Computed values

compound, symmetry, case, theory, remark, result
BiInS, C2/m, electrons, r2SCAN + spin-orbit coupling, "The undoped crystal's own electrons and holes change the coefficient by 10 μV/K or more up to 10¹⁸ per cm³ at 600 K and up to 10¹⁹ at 900 K, and the second set's often at heavier doping and lower temperature too. Those values hang on the gap, and on giving electrons and holes the same relaxation time. r2SCAN usually makes a gap too narrow. HSE06 gives these bands a gap of 0.41 eV", S at carrier concentration 1e+18 cm⁻³ and T = 300 K -309 uV/K; S at carrier concentration 1e+19 cm⁻³ and T = 300 K -140 uV/K; S at carrier concentration 1e+20 cm⁻³ and T = 300 K -45 uV/K
orthorhombic CaO₃Ti, Cmcm, electrons, HSE06 + spin-orbit coupling, -, S at carrier concentration 1e+18 cm⁻³ and T = 300 K -561 uV/K; S at carrier concentration 1e+19 cm⁻³ and T = 300 K -365 uV/K; S at carrier concentration 1e+20 cm⁻³ and T = 300 K -188 uV/K; S at carrier concentration 1e+21 cm⁻³ and T = 300 K -73 uV/K
tetragonal ordered Hf₀.₅Ti₀.₅O₂, I4₁/a, electrons, r2SCAN + spin-orbit coupling, -, S at carrier concentration 1e+18 cm⁻³ and T = 300 K -750 uV/K; S at carrier concentration 1e+19 cm⁻³ and T = 300 K -551 uV/K; S at carrier concentration 1e+20 cm⁻³ and T = 300 K -353 uV/K; S at carrier concentration 1e+21 cm⁻³ and T = 300 K -157 uV/K
tetragonal La₂O₅Se₂Zr₂, I4/mmm, holes, r2SCAN + spin-orbit coupling, -, S at carrier concentration 1e+18 cm⁻³ and T = 300 K 471 uV/K; S at carrier concentration 1e+19 cm⁻³ and T = 300 K 273 uV/K; S at carrier concentration 1e+20 cm⁻³ and T = 300 K 87 uV/K; S at carrier concentration 1e+21 cm⁻³ and T = 300 K 34 uV/K
triclinic Mg(H₂PO₄)₂·4H₂O, P1̄, holes, HSE06 + spin-orbit coupling, "The holes are so heavy that they may hop rather than move in bands, which the calculation assumes", S at carrier concentration 1e+18 cm⁻³ and T = 300 K 738 uV/K; S at carrier concentration 1e+19 cm⁻³ and T = 300 K 540 uV/K; S at carrier concentration 1e+20 cm⁻³ and T = 300 K 340 uV/K; S at carrier concentration 1e+21 cm⁻³ and T = 300 K 129 uV/K
spinel N₄Zr₃, -, electrons, r2SCAN + spin-orbit coupling, "The undoped crystal's own electrons and holes change the coefficient by 10 μV/K or more up to 10¹⁸ per cm³ at 900 K, and the second set's often at heavier doping and lower temperature too. Those values hang on the gap, and on giving electrons and holes the same relaxation time. r2SCAN usually makes a gap too narrow. HSE06 gives these bands a gap of 1.59 eV", S at carrier concentration 1e+18 cm⁻³ and T = 300 K -425 uV/K; S at carrier concentration 1e+19 cm⁻³ and T = 300 K -232 uV/K; S at carrier concentration 1e+20 cm⁻³ and T = 300 K -82 uV/K; S at carrier concentration 1e+21 cm⁻³ and T = 300 K -23 uV/K
YAB (YAl3(BO3)4), R32, electrons, HSE06 + spin-orbit coupling, -, S at carrier concentration 1e+18 cm⁻³ and T = 300 K -704 uV/K; S at carrier concentration 1e+19 cm⁻³ and T = 300 K -506 uV/K; S at carrier concentration 1e+20 cm⁻³ and T = 300 K -309 uV/K; S at carrier concentration 1e+21 cm⁻³ and T = 300 K -122 uV/K
monoclinic As₂S₃, C2/m, holes, r2SCAN + spin-orbit coupling, "The undoped crystal's own electrons and holes change the coefficient by 10 μV/K or more up to 10¹⁹ per cm³ at 900 K, and the second set's often at heavier doping and lower temperature too. Those values hang on the gap, and on giving electrons and holes the same relaxation time. r2SCAN usually makes a gap too narrow. HSE06 gives these bands a gap of 1.42 eV", S at carrier concentration 1e+18 cm⁻³ and T = 300 K 596 uV/K; S at carrier concentration 1e+19 cm⁻³ and T = 300 K 399 uV/K; S at carrier concentration 1e+20 cm⁻³ and T = 300 K 215 uV/K; S at carrier concentration 1e+21 cm⁻³ and T = 300 K 72 uV/K